Simulation summary

1. Nb1 Se3 Ta1 Te1 (P3m1, #156): rVV10 density of electronic states g(E) within roughly 0.2 eV on either side of the Fermi level 0.956 states/eV per atom
2. AlTaC2 (P3m1), on the lattice of AlVC2: DFT-PBE density of electronic states g(E) within roughly 0.2 eV on either side of the Fermi level 0.123 states/eV per atom
3. Mn1 Na1 P1 (P4/nmm, #129): DFT-PBEsol density of electronic states g(E) within roughly 0.2 eV on either side of the Fermi level 0.523 states/eV per atom, spin polarization P close to the Fermi level -34.66 %, G_Hill 34.59 GPa, VRH-averaged elastic modulus E 84.23 GPa, elastic constant C11 107.8 GPa, elastic constant C12 73.01 GPa
4. Mo2 Nb1 Ti1 (Imm2, #44), ε_[100] = +0.8%, uniaxial: DFT-PBE density of electronic states g(E) within roughly 0.2 eV on either side of the Fermi level 0.884 states/eV per atom, average band velocity magnitude at E_F 4.129 10⁵ m/s, strain energy E_s 0.848 meV atom⁻¹, uniaxial stress (+ tensile, − compressive) 1.813 GPa
5. Sb1 Te4 Y1 (P-6m2, #187), at 1.5 GPa: DFT (r2SCAN) density of electronic states g(E) within roughly 0.2 eV on either side of the Fermi level 0.545 states/eV per atom
6. Ti3Hf2C2N3 (R3m): DFT-PBE density of electronic states g(E) within roughly 0.2 eV on either side of the Fermi level 0.277 states/eV per atom
7. Cu1 Pb1 Zr1 (P6_3/mmc, #194): DFT (r2SCAN) density of electronic states g(E) within roughly 0.2 eV on either side of the Fermi level 0.354 states/eV per atom
8. Ti2InC MAX phase: DFT (r2SCAN) density of electronic states g(E) within roughly 0.2 eV on either side of the Fermi level 0.292 states/eV per atom
9. V3Te4 (C2/m): PW91 density of electronic states g(E) within roughly 0.2 eV on either side of the Fermi level 0.716 states/eV per atom, spin polarization P close to the Fermi level 15.59 %, largest local magnetic moment (spin contribution) 1.633 Bohr magnetons
10. SbTaP2Cl2 (P-6m2): PBE+D3(BJ) density of electronic states g(E) within roughly 0.2 eV on either side of the Fermi level 0.606 states/eV per atom
11. Mg5 Na2 Sn3 (I4/mmm, #139), under biaxial strain of +1.5% in the (001) plane: DFT-PBEsol density of electronic states g(E) within roughly 0.2 eV on either side of the Fermi level 0.317 states/eV per atom, strain energy E_s 0.723 meV atom⁻¹, average in-plane stress (tensile positive) 0.323 GPa
12. K1 La1 O4 W1 (I4mm, #107): rSCAN density of electronic states g(E) within roughly 0.2 eV on either side of the Fermi level 0.385 states/eV per atom
13. C1 W2 (P-31m, #162): DFT-PBE density of electronic states g(E) within roughly 0.2 eV on either side of the Fermi level 0.584 states/eV per atom
14. Hf1 S3 Se1 Sn1 (Cm, #8), under biaxial strain of +2% in the (001) plane: rev-vdW-DF2 (remark: doubtful) density of electronic states g(E) within roughly 0.2 eV on either side of the Fermi level 0.146 states/eV per atom
15. C1 Ge4 (Imma, #74), using the Si4C cell parameters: DFT-PBEsol density of electronic states g(E) within roughly 0.2 eV on either side of the Fermi level 0.185 states/eV per atom
16. C2 Nb1 V1 (P4/mmm, #123): DFT-PBEsol density of electronic states g(E) within roughly 0.2 eV on either side of the Fermi level 0.505 states/eV per atom, average band velocity magnitude at E_F 5.164 10⁵ m/s, G_Hill 216.9 GPa, VRH-averaged elastic modulus E 529.5 GPa, elastic constant C11 596.0 GPa, elastic constant C12 226.2 GPa
17. Ge2 Si1 Ta1 (R3m, #160): DFT-PBEsol density of electronic states g(E) within roughly 0.2 eV on either side of the Fermi level 0.653 states/eV per atom, average band velocity magnitude at E_F 2.895 10⁵ m/s
18. Co1 Cu1 Si2 (Pmc2_1, #26), under biaxial strain of +0.75% in the (001) plane: DFT-PBEsol density of electronic states g(E) within roughly 0.2 eV on either side of the Fermi level 0.311 states/eV per atom, average in-plane stress (tensile positive) 1.765 GPa
19. TaNbB2 (Amm2), +1% uniaxial strain along [100]: r²SCAN+rVV10 density of electronic states g(E) within roughly 0.2 eV on either side of the Fermi level 0.208 states/eV per atom
20. AlB2-type MoB2: DFT-PBE density of electronic states g(E) within roughly 0.2 eV on either side of the Fermi level 0.486 states/eV per atom, average band velocity magnitude at E_F 6.561 10⁵ m/s
21. Ba1 Cl1 N1 Na2 (P4/mmm, #123): DFT-PBEsol density of electronic states g(E) within roughly 0.2 eV on either side of the Fermi level 0.289 states/eV per atom, G_Hill 20.78 GPa, VRH-averaged elastic modulus E 51.01 GPa, elastic constant C11 65.95 GPa, elastic constant C12 15.30 GPa, elastic constant C13 11.52 GPa
22. Ge1 Ir1 (Pnma, #62), under biaxial strain of -0.5% in the (001) plane: WC density of electronic states g(E) within roughly 0.2 eV on either side of the Fermi level 0.539 states/eV per atom
23. Cu1 Ni1 Sn2 (Pnnm, #58): DFT-PBE density of electronic states g(E) within roughly 0.2 eV on either side of the Fermi level 0.431 states/eV per atom
24. C1 Ge1 Si1 Sn1 (P3m1, #156), ε_[0001] = +3.6%, uniaxial: DFT (r2SCAN) density of electronic states g(E) within roughly 0.2 eV on either side of the Fermi level 0.064 states/eV per atom
25. C1 N1 Nb2 (Imm2, #44), under biaxial strain of +1.5% in the (010) plane: DFT (LDA) density of electronic states g(E) within roughly 0.2 eV on either side of the Fermi level 0.535 states/eV per atom, average band velocity magnitude at E_F 3.323 10⁵ m/s
26. Mo2 N1 (P6_3/mmc, #194): rVV10 density of electronic states g(E) within roughly 0.2 eV on either side of the Fermi level 0.816 states/eV per atom
27. zinc-blende GaBi (F-43m, #216), under biaxial strain of -3% in the (110) plane: PBEsol+SOC density of electronic states g(E) within roughly 0.2 eV on either side of the Fermi level 0.132 states/eV per atom
28. N2 Nb1 P1 Ta2 (Pm, #6): DFT (r2SCAN) density of electronic states g(E) within roughly 0.2 eV on either side of the Fermi level 0.211 states/eV per atom
29. fluorite-type Al2Cu (Fm-3m, #225): MS2 density of electronic states g(E) within roughly 0.2 eV on either side of the Fermi level 0.277 states/eV per atom, average band velocity magnitude at E_F 11.62 10⁵ m/s
30. S2 Se2 Ta1 W1 (P3m1, #156), under biaxial strain of +0.75% in the (0001) plane: vdW-DF-C09 (remark: doubtful: the average over energy may be far from the value at the Fermi level itself, and can even change the other way) density of electronic states g(E) within roughly 0.2 eV on either side of the Fermi level 0.447 states/eV per atom
31. C1 Cr2 Mo4 N1 (P-3m1, #164), using the Ti4Cr2CN cell parameters: optB88-vdW (remark: doubtful) density of electronic states g(E) within roughly 0.2 eV on either side of the Fermi level 0.900 states/eV per atom
32. WGeSn (C2/m): r²SCAN+SOC density of electronic states g(E) within roughly 0.2 eV on either side of the Fermi level 0.250 states/eV per atom